Calculated properties

Crystal  System  Method  Remark  Vacuum-level shift ΔE_vac from the unmodified surface, with the slab-interior potential as reference [eV]
GaN(10-10), bare before modification, with each of 3.0 N per nm² replaced by 3 F  0.99 nm² cell  r2SCAN+rVV10  -  3.26
clean SrO-terminated tetragonal SrTiO3(001) surface after substitution of 5.0 O nm⁻² by 2 F each  1.21 nm² cell  r2SCAN+rVV10  a rebuilt layer, which a real surface needn't reach  2.04